At the r2SCAN+D3(BJ) level, Ga2 Sn2 Y3 [C2/m] shows a mean atomic volume of 24.4 Å³/atom.

According to r2SCAN meta-GGA, Ir2Cu3 [R-3m] has a mean atomic volume of 12.9 Å³/atom.

At the DFT (PBEsol) level, Fe1 Nb3 Zr2 [R$\bar{3}$m] shows a mean atomic volume of 18.0 Å³/atom.

At the DFT (PBEsol) level, Co1 Mo1 P1 [Pnma] shows a mean atomic volume of 11.8 Å³/atom.